We ran r2SCAN on LiEu2 (space group I4/mmm) and found that its unscreened plasma energy of free electrons is 1.94 eV, its least unscreened plasma energy over polarisations is 0.90 eV, its lowest plasmon is 5.50 eV, its plasmonic quality −ε1/ε2 at 633 nm is 0.36, its sunlight absorbed by an opaque piece is 45 % and its daylight through a 10 nm film is 38 %.

When magnesium nickel iridium germanide (Mg2NiIr3Ge4) (space group P-4m2) is calculated with r2SCAN, the interband ε2 (0.5 eV) is 80, the interband ε2 (0.75 eV) is 62, the interband ε2 (1 eV) is 35, the interband ε2 (1.25 eV) is 30, the interband ε2 (1.5 eV) is 27 and the interband ε2 (2 eV) is 21.

We ran r2SCAN on Nb2W3Mo2 intermetallic (space group C2/m) and found that its reflectance (450 nm) is 57 %, its reflectance (550 nm) is 56 %, its reflectance (633 nm) is 59 % and its reflectance (650 nm) is 60 %.

When potassium copper bromide (K2CuBr3) (space group Pnma) is calculated with r2SCAN+rVV10, the electron mass (along b) is 0.29 m_e, the electron mass (along c) is 0.41 m_e and the electron mass (along a) is 0.41 m_e.